Computed values

With r2SCAN+rVV10, we obtain for the reaction O-H* + O-Al(OiPr)2* → (O)2Al(OiPr)* + iPrOH (later ligand exchange; following O-H* + Al(OiPr)3 → O-Al(OiPr)2* + iPrOH; the grafted Al is bonded to one O and two OH of the surface) on α-Al₂O₃(0001) bearing 15.3 bridging OH per nm² (hydroxylated) (1.37 nm² supercell) (remark: this method missed its lab check on barriers) a reaction barrier of 0.38 eV, an E(TS) − E(adsorbed products) of 0.54 eV and an overall barrier Eb (biggest climb from any state to a downstream state, up to and including desorption) of 0.91 eV.
With r2SCAN ΔSCF on r2SCAN+rVV10 geometries, we obtain for a surface O atom (bonded to Si, and to Sb of the adsorbate; 0.4 Å below the adsorbate-free surface's top heavy atom) beside the adsorbed product of the step O-SbCl2* + Sb(SiMe3)3 → O-SbCl(Sb(SiMe3)2)* + SiMe3Cl (earlier: SbCl3 binds at O-H and loses Cl as HCl) on α-cristobalite SiO₂(101) slab with single (Q3) silanols at a coverage of 4.9 nm⁻² (coverage 0.61 × 10¹⁴ cm⁻²) (remark: its lab check passed, but had no case like this; the product may have lower forms) an initial-state contribution to the O 1s core-level shift relative to the substrate peak of -0.33 eV.
With LAK on r2SCAN geometries, we obtain for a Ga atom (bonded to 4 O; 2.62 Å from the defect) at interstitial H (charge -1; as H on metal; nearest metals Ga at 1.5 Å, Ga at 2.4 Å, Ga at 2.6 Å, Ga at 3.0 Å and Ga at 3.1 Å) in amorphous Ga-Zn oxide (Ga:Zn = 5:1) (remark: such values missed their lab check; a learned potential made the glass; usually not the lowest form at this charge) a ⁷¹Ga quadrupolar coupling constant C_Q of 10.9 MHz.
With PBE0-D3(BJ) on r2SCAN+rVV10 geometries, we obtain for the reaction C=C + NH3 → C(NH2)-CH of one molecule with one C=C bond in a-C:H with 36 at.% H (modeled as C₉₆H₅₄) (at one 1.36 Å bond picked for a low transition state, with the attacked C bonded to 3 C, and the double bond's other C to 3 C at angles of 117° and 124° to the bond) (remark: the glass is a bond-switching model) a theoretical band gap at Γ of the host cell before the molecule is added of 3.52 eV, a theoretical reactant-state energy gap of the cell at the Gamma point (molecule alongside) of 3.56 eV, a theoretical Eg(Γ) at the transition state of 2.92 eV and a theoretical Γ-point band gap of the product supercell of 3.69 eV.
With PBEsol on HSE06 geometries, we obtain for a Ge dangling bond (backed by two Ge and one O) with P in place of the Ge (charge 0; 0.6 Å into the Ge from the interface; nearest its centre are P at 0.0 Å, O at 1.6 Å and Ge at 2.4 Å) in a stack of SiO2 on Ge(001) (remark: atoms' shifts narrowly missed their lab check; one small model of the interface) a defect-induced Ge 2p BE shift in the initial-state approximation (one atom, 4.2 Å from the defect center) of -0.01 eV and a defect-induced O 1s BE shift in the initial-state approximation (one atom, 4.2 Å from the defect center) of 0.21 eV.
Calculations on oxidation of the Si-H bond of Si(GeH₃)₃-H (SiGe cluster model) by H₂O₂(aq) with F⁻(aq) (3 extra explicit H2O, preassociated etchant at 1 mol/L, multistep oxidation) with r2SCAN-D4/SMD//B3LYP-D4 (remark: this method missed its lab check) yield a ΔG‡(25 °C, largest rise from reactants or any earlier minimum) of 87.9 kJ mol⁻¹ and a log10 of the pseudo-first-order Eyring rate constant per bond in s⁻¹ at 25 °C and 1 mol/L preassociated etchant of -2.6.
With transition-state theory on HSE06-D3(BJ)//r2SCAN+rVV10, we obtain for the ligand transfer Cl* + HCOOH → HCOO* + HCl, which hands HCOO to a top Ga atom (originally bonded to 3 N and 2 Cl) on 3/4-ML Cl-covered GaN(0001) (ML = one Cl per top Ga) (1.05 nm² surface cell) (remark: r2SCAN+rVV10 missed its lab check on barriers; a higher saddle may lie on the way; the polar slab has an unscreened field) a log10 of the rate of passing over the activation barrier in s⁻¹ per available site, gas reactant at 1 Torr, 150 °C of -6.2, a log10 of the rate of passing over the activation barrier in s⁻¹ per available site, gas reactant at 1 Torr, 250 °C of -5.0, a log10 of the rate of passing over the activation barrier in s⁻¹ per available site, gas reactant at 1 Torr, 350 °C of -4.2, a lg(k/s⁻¹) at 150 °C, reactant already adsorbed of -1.2, a lg(k/s⁻¹) at 250 °C, reactant already adsorbed of 1.6 and a lg(k/s⁻¹) at 350 °C, reactant already adsorbed of 3.4.
Calculations on an O atom (in C2H6GaO; bonded to H and Ga; accepting an H bond from O, donating an H bond to O) of the adsorbed product of the step O-GaEt2* + H2O → O-GaEt(OH)* + C2H6 (earlier: GaEt3 binds at O-H and loses Et as C2H6) on hydroxylated rutile SnO₂(110), 4.7 OH_t and 4.7 OH_b per nm² (coverage 0.78 × 10¹⁴ cm⁻²) with r2SCAN ΔSCF on r2SCAN+rVV10 geometries (remark: not checked against measurements; the product may have lower forms) yield an O 1s core-level shift with respect to O bound to 2 H atoms in gaseous H₂O of -3.40 eV, an O 1s initial-state shift vs. O bound to 2 H in H₂O(g) of -0.22 eV and a final-state contribution to the O 1s core-level shift relative to O bonded to 2 H in gas-phase H₂O of -3.18 eV.